First-principles data

r2SCAN meta-GGA run on SrRu2As2 (I4/mmm), (100) surface, 8.3 Å film (remark: doubtful: it includes the strain energy of another functional's geometry) finished: surface energy per unit area = 1.5 J m-2
DFT (PBEsol) run on CuSn₄(110) surface (Ccce, orthorhombic), 11.1 Å thick film finished: surface energy per unit area = 0.6 J m-2
revPBE run on ordered CoGa₀.₅Al₀.₅(110) surface (P4/mmm, tetragonal), 8.0 Å thick film (remark: doubtful: it includes the strain energy of another functional's geometry) finished: surface energy per unit area = 1.6 J m-2
DFT (PBE) run on NiCoPd(112̄0) surface (P3m1, trigonal), 6.6 Å thick film finished: surface energy per unit area = 1.8 J m-2
PW91 run on zinc-blende GaSb (F-43m), (110) surface, 17.6 Å film (remark: doubtful: it includes the strain energy of another functional's geometry) finished: surface energy per unit area = 0.5 J m-2
PET-MAD-S 1.6 (machine-learned potential) run on TiNbCN(110) surface (P4/mmm, tetragonal), 6.5 Å thick film finished: surface energy per unit area = 1.4 J m-2
TPSS run on B20 RuGe(001) surface, 12.2 Å thick film (remark: doubtful: it includes the strain energy of another functional's geometry) finished: surface energy per unit area = 1.9 J m-2
EAM (force field) run on MgAg2 (C2/m), (110) surface, 5.9 Å film finished: surface energy per unit area = 0.8 J m-2
RPBE run on ZrNbBSi (R3m), (11-20) surface, 5.1 Å film (remark: doubtful: it includes the strain energy of another functional's geometry) finished: surface energy per unit area = 2.1 J m-2
DFT (PBE) run on B₂NP(112̄0) surface (P3m1, trigonal), 8.7 Å thick film finished: surface energy per unit area = -0.2 J m-2
DFT (PBEsol) run on ordered In₀.₅Ga₀.₅As₀.₅Sb₀.₅(112̄0) surface (R3m, rhombohedral), 8.6 Å thick film finished: surface energy per unit area = 0.4 J m-2
DFT (PBE) run on ordered Ge₀.₅Si₀.₅O₂(001) surface (P4̄2₁m, tetragonal), 11.1 Å thick film (remark: doubtful: it includes the strain energy of another functional's geometry) finished: surface energy per unit area = 2.3 J m-2